Calculated properties

Task: estimate the r2SCAN+rVV10 result for a Zn atom (in C2H5Zn; bonded to C, and to 2 N of the surface) of the adsorbed product of the step N-H* + ZnEt2 → N-ZnEt* + C2H6 on AlN(10-10) slab with each top Al terminated by a single NH2 and each top N by a single H (adsorption density 1.08 nm⁻²) (remark: the product may have lower forms).
Answer: r(Zn-C) 1.96 angstrom, shortest Zn–N bond length to the surface 1.97 angstrom, longest Zn–N bond length to the surface 2.07 angstrom and height above the topmost non-hydrogen atom of the adsorbate-free surface 0.1 angstrom